When the etch step PF3(g) → F (on 1 Hf) + PF2 (on 2 Hf and 1 O) (PF3 breaking its P-F bond) on clean (-111)-oriented slab of monoclinic HfO2 (1.31 nm² cell) is calculated with r²SCAN+rVV10 (remark: not checked against measurements; the path starts from an adduct; the saddle covers only a later part of the step; the saddle covers only part of the step), the reverse barrier is 0.06 eV.

When the reaction CBr4(g) → CBr3* + Br* (dissociative adsorption; CBr3 goes to the As atom and Br to the Ga atom) at two bonded surface atoms (bare Ga and bare As) on bare GaAs(111)A(2×2) slab (1.66 nm² cell) is calculated with HSE06-D3(BJ)//r²SCAN+rVV10 (remark: r2SCAN+rVV10 missed its lab check on barriers; its electronic state is in doubt; other bonds change too), the reverse barrier is 1.51 eV.